formula  space group  case  method  remark  result
orthorhombic GeSi6C  Amm2, #38  V_{Si}⁰ center (next to 1 C), 64 atoms per supercell, pure elements as reference  r²SCAN  -  energy of formation 2.12 eV
tetragonal Ta2Nb2Mn  I4/mmm, #139  -  PBEsol  -  softest optical mode frequency at q = 0 (negative if unstable) 73.52 cm-1
Sn3Ge2S2Se8  P-3m1  P substituting for S, 1 in 6  HSE06+D3(BJ)  -  mean density of states in a window of roughly ±0.4 eV centred on EF 0.129 states/eV per atom
rhombohedral Mn2ZnC  R3m, #160  (11-20)-oriented surface, thickness t = 4.2 Å  MACE-MPA-0 (machine-learned potential)  -  surface energy per unit area 2.04 J/m2
MgTiRhPt  P-42m  -  PBEsol  -  ΔEf -0.77 eV per atom
tetragonal CrPd4  I4/m, #87  -  PBEsol  not the ground state  mean density of states in a window of roughly ±0.4 eV centred on EF 1.226 states/eV per atom; spin polarization near EF 42.20 %; Hill-averaged shear modulus GH 63.13 GPa; E_Hill 170.2 GPa; elastic constant C11 258.6 GPa; elastic constant C12 139.5 GPa
URh2Ge2  P4/nmm  (100) surface, 8.3 Å film  rev-vdW-DF2  not the ground state  magnetic moment per atom 0.36 μB per atom
V5S8  C2/m  P substituting for V (site 1 of 3), 20% P  PBEsol+DMFT  -  maximum PM-phase persistent d-shell moment 1.342 μ_B; largest instantaneous d-shell magnetic moment 2.147 μ_B
orthorhombic Pb5Se3Te2  Immm, #71  (010)-oriented surface, thickness t = 6.3 Å  r²SCAN  -  CBM depth below vacuum 3.20 eV
LiBa2ReN4  P21/m  W substituting for Re, 25% W  HSE06  -  calculated maximum bandgap in the neighbourhood of the Fermi energy 1.519 eV; calculated E_LUMO − E_HOMO 1.234 eV; net magnetic moment of the simulation cell (spin only) 1 μ_B; largest on-site spin moment 0.550 μ_B
cubic Ba2ScSnO6  Fm-3m, #225  Sn_{i}⁰ center, 30-atom simulation cell  r²SCAN  -  mean density of states in a window of roughly ±0.4 eV centred on EF 0.059 states/eV per atom
rhombohedral AgNCO  R-3, #148  V_{C}⁰ center, 24-atom simulation cell  HSE06  -  mean radial displacement of the defect's first coordination shell (positive outward) -1.123 angstrom; maximum host-atom displacement 1.247 angstrom
tetragonal Li2TlI2Cl  I-42m, #121  -  r²SCAN  doubtful  direction-averaged hole mass mh (harmonic mean) 1.379 m0
beta-CoGa  -  Fe_{Ga} center, 1 in every 16 substituted  BEEF-vdW  doubtful: it includes the strain energy of another functional's geometry  ΔE_sub 0.34 eV
tetragonal CaYPd6  P4/mmm, #123  -  r²SCAN  -  lattice parameter a 4.091 angstrom; cell parameter along the c axis 8.203 angstrom
double perovskite Ba2NiOsO6  -  N_{O} center, 1 in every 24 substituted  LDA  -  mean density of states in a window of roughly ±0.4 eV centred on EF 0.608 states/eV per atom; spin polarization near EF 1.50 %; net magnetic moment of the simulation cell (spin only) 11.75 μ_B; largest on-site spin moment 1.465 μ_B